Computed values

Within HSE06 fit to orders, CrTeI (I41md) (transition: Curie) is found to have a mean-field Curie temperature from HSE06 energy mapping of 506 K, a HSE06 Weiss constant from a fit to ordered spin states of 506 K, a magnon bandwidth from HSE06 energy mapping of 153 meV and a spin-wave stiffness constant from a fit to HSE06 energies of magnetic configurations of 84 meV Å².
tetragonal CuFe2O4 (I41/amd) (transition: Curie) was studied in HSE06 fit to orders, where its mean-field Curie temperature from HSE06 energy mapping equals 195 K, its HSE06 Weiss constant from a fit to ordered spin states equals -19 K, its magnon bandwidth from HSE06 energy mapping equals 133 meV and its spin-wave stiffness constant from a fit to HSE06 energies of magnetic configurations equals 21 meV Å².
Within HSE06 fit to orders, La2W2O7 (I41/a) (transition: Curie) is found to have a mean-field Curie temperature from HSE06 energy mapping of 251 K, a HSE06 Weiss constant from a fit to ordered spin states of 251 K, a magnon bandwidth from HSE06 energy mapping of 102 meV and a spin-wave stiffness constant from a fit to HSE06 energies of magnetic configurations of 119 meV Å².
Within HSE06 fit to orders, Cd3IrO6 (R-3) (transition: Curie) is found to have a mean-field Curie temperature from HSE06 energy mapping of 124 K, a HSE06 Weiss constant from a fit to ordered spin states of -124 K and a magnon bandwidth from HSE06 energy mapping of 21 meV.
F31Fe9 (P1) (transition: Curie) was studied in HSE06 fit to orders, where its mean-field Curie temperature from HSE06 energy mapping equals 561 K, its HSE06 Weiss constant from a fit to ordered spin states equals -514 K, its magnon bandwidth from HSE06 energy mapping equals 62 meV and its spin-wave stiffness constant from a fit to HSE06 energies of magnetic configurations equals 961 meV Å².
Cu2MnTe5W (P-421m) (transition: Curie) was studied in HSE06 fit to orders, where its mean-field Curie temperature from HSE06 energy mapping equals 1260 K, its HSE06 Weiss constant from a fit to ordered spin states equals -2140 K and its magnon bandwidth from HSE06 energy mapping equals 130 meV.
As2LaMn2NdTe2 (Pmm2) (transition: Curie) was studied in HSE06 fit to orders, where its mean-field Curie temperature from HSE06 energy mapping equals 890 K, its HSE06 Weiss constant from a fit to ordered spin states equals -1513 K and its magnon bandwidth from HSE06 energy mapping equals 103 meV.
Within HSE06 fit to orders, GeMnO4 (Pmma) (transition: Curie) is found to have a mean-field Curie temperature from HSE06 energy mapping of 58 K, a HSE06 Weiss constant from a fit to ordered spin states of -97 K and a magnon bandwidth from HSE06 energy mapping of 15 meV.
Within HSE06 fit to orders, BiZnFe11O19 (P63mc) (transition: Curie) is found to have a mean-field Curie temperature from HSE06 energy mapping of 782 K, a HSE06 Weiss constant from a fit to ordered spin states of -675 K, a magnon bandwidth from HSE06 energy mapping of 139 meV and a spin-wave stiffness constant from a fit to HSE06 energies of magnetic configurations of 99 meV Å².
Within HSE06 fit to orders, FeMgNiO6Ru (R3) (transition: Curie) is found to have a mean-field Curie temperature from HSE06 energy mapping of 487 K, a HSE06 Weiss constant from a fit to ordered spin states of -232 K, a magnon bandwidth from HSE06 energy mapping of 158 meV and a spin-wave stiffness constant from a fit to HSE06 energies of magnetic configurations of 186 meV Å².
Within HSE06 fit to orders, Cr4NbNi3O12 (P1) (transition: Curie) is found to have a mean-field Curie temperature from HSE06 energy mapping of 209 K, a HSE06 Weiss constant from a fit to ordered spin states of -127 K, a magnon bandwidth from HSE06 energy mapping of 64 meV and a spin-wave stiffness constant from a fit to HSE06 energies of magnetic configurations of 166 meV Å².
Within HSE06 fit to orders, GdIBr (R3m) (transition: Curie) is found to have a mean-field Curie temperature from HSE06 energy mapping of 773 K, a HSE06 Weiss constant from a fit to ordered spin states of 773 K, a magnon bandwidth from HSE06 energy mapping of 79 meV and a spin-wave stiffness constant from a fit to HSE06 energies of magnetic configurations of 41 meV Å².